When CoRh$_{4}$ in I4/m is calculated with HSE06, the elastic stiffness c13 is 161.0 GPa, the elastic stiffness c33 is 311.9 GPa, the elastic stiffness c44 is 145.8 GPa, the max. atomic spin moment m$_{s}$ is 2.539 μB, the VRH Poisson's ratio is 0.276 and the longitudinal sound velocity v$_{l}$ (polycrystalline) is 5.671 km s⁻¹.
We ran r2SCAN on Hg2SnSiP4 in I-4 and found that its elastic stiffness c13 is 59.38 GPa, its elastic stiffness c33 is 103.9 GPa, its elastic stiffness c44 is 50.99 GPa, its VRH Poisson's ratio is 0.283, its longitudinal sound velocity v$_{l}$ (polycrystalline) is 4.554 km s⁻¹ and its transverse sound velocity v$_{t}$ of the polycrystalline aggregate is 2.506 km s⁻¹.
We ran PBEsol on CrF$_{6}$Ge in R$\bar{3}$ and found that its elastic stiffness c13 is 17.19 GPa, its elastic stiffness c33 is 73.13 GPa, its elastic stiffness c44 is 16.19 GPa, its max. atomic spin moment m$_{s}$ is 3.196 μB, its VRH Poisson's ratio is 0.147 and its longitudinal sound velocity v$_{l}$ (polycrystalline) is 3.419 km s⁻¹.
We ran r2SCAN on GaMn$_{6}$Pb$_{5}$Zr in P$\bar{6}$m2 (remark: not the ground state) and found that its elastic stiffness c13 is 29.11 GPa, its elastic stiffness c33 is 122.4 GPa, its elastic stiffness c44 is 29.07 GPa, its max. atomic spin moment m$_{s}$ is 4.043 μB, its VRH Poisson's ratio is 0.248 and its longitudinal sound velocity v$_{l}$ (polycrystalline) is 3.356 km s⁻¹.